{"formula": "Hf7Si", "sg": "C2/m", "xc": "r²SCAN", "calculated density [g/cm3]": 12.67, "signed distance to the hull of all other phases (positive above) [meV per atom]": 53, "E_coh per atom [eV per atom]": 6.39, "DOS at EF [per eV per atom]": 0.57}
{"formula": "cubic Sc3NiO6", "sg": "Pa-3, cubic", "xc": "r²SCAN+U", "site magnetic moment (max.) [μB]": 1.72, "volume magnetization μ0M [T]": 0.00, "energy by which FM order is favored over the best competing order [meV per magnetic atom]": -1}
{"formula": "monoclinic InRbGeCl6", "sg": "P2_1/c, monoclinic", "xc": "r²SCAN", "computed energy band gap [eV]": 3.45}
{"formula": "tetragonal SnS2", "sg": "I-42d, tetragonal", "case": "spin-restricted", "xc": "r²SCAN+rVV10", "computed minimum direct energy gap [eV]": 2.14, "experiment": "SnS2 (CdI2 type, P-3m1): smallest direct gap 2.88 eV (single crystal, forbidden direct transitions, optical absorption)"}